Calculated properties

Crystal; Space group; Theory; Result
Zr3Ti3SiAs2; P-62m; r2SCAN; "absolute value of eQV_zz/h at the titanium nucleus 3.52 MHz; highest nuclear quadrupole resonance frequency of titanium 0.723 MHz; silicon electric field gradient (Vzz) -2.05 ×10²¹ V/m²; Si-site field-gradient asymmetry parameter 0.00; arsenic electric field gradient (Vzz) -0.62 ×10²¹ V/m²; As-site field-gradient asymmetry parameter 0.00"
lanthanum cobalt nickel phosphide LaCoNiP2; I-4m2, No. 119; r2SCAN; density of states at the Fermi level 0.42 per eV per atom